DFT results

formula  symmetry  case  theory  remark  result
wurtzite GaN  -  vacancy–Sn complex (V_Ga–Sn_Ga), charge +1, spin 3/2, about Cs symmetry, nucleus: N with 3 Ga at 1.93 to 1.95 Å, 3.63 Å from the atom with the most spin  hybrid DFT (HSE06)  the ground state is unsure  isotropic ¹⁴N hyperfine coupling a 11.8 MHz; axial ¹⁴N hyperfine coupling b (A∥ = a + 2b) 12.9 MHz; quadrupole coupling eQVzz/h of ¹⁴N 4.25 MHz; field-gradient asymmetry η 0.01; net spin on the atom (in its Voronoi cell) 0.857 electrons; net s spin on the atom (in its PAW sphere) 0.023 electrons
BN  F4̄3m  Mn substituting for B, charge +2, spin 1, about Td symmetry, nucleus: N with 3 B at 1.58 Å and 1 Mn at 1.73 Å, 1.73 Å from the atom with the most spin, mean of 4 alike  DD-PBE0 on HSE06 geometries  -  isotropic ¹⁴N hyperfine coupling a -3.46 MHz; axial ¹⁴N hyperfine coupling b (A∥ = a + 2b) -2.45 MHz; quadrupole coupling eQVzz/h of ¹⁴N 1.26 MHz; net spin on the atom (in its Voronoi cell) -0.057 electrons
wurtzite AlN  -  Mg–Mg complex (Mg_Al–Mg_Al), charge +1, spin 3/2, about C1 symmetry, nucleus: N with 2 Al at 1.87 to 1.88 Å and 2 Mg at 2.05 to 2.09 Å, with the most spin  PBEsol on HSE06 geometries  not a gapped ground state in this method  isotropic ¹⁴N hyperfine coupling a 3.00 MHz; axial ¹⁴N hyperfine coupling b (A∥ = a + 2b) 6.30 MHz; quadrupole coupling eQVzz/h of ¹⁴N 3.07 MHz; net spin on the atom (in its Voronoi cell) 0.521 electrons